Formula, Space group, Method, Volume [A^3/atom]
MnTaNb2S6, P-3m1, r2SCAN+rVV10, 19.1
CrGa5, #2, DFT-r2SCAN, 18.1
Mg5Si, #129, DFT-r2SCAN, 22.0
Hf2MoO7, R3m, r2SCAN+rVV10, 15.5
Ni2ScNbO6, #146, r2SCAN+U, 10.8
Au4S, #2, r2SCAN+rVV10, 19.1
YAu3S3, Fddd, r2SCAN+rVV10, 22.4
Sr3V5O12, #230, r2SCAN+U, 12.9
Ba2La2NiAs4, #6, DFT-r2SCAN, 30.2
Ca3Ag4Si3, #63, DFT-r2SCAN, 21.6
HfTcSb, #139, DFT-r2SCAN, 20.3
SrFe2O5, Cmmm, r2SCAN+U, 11.0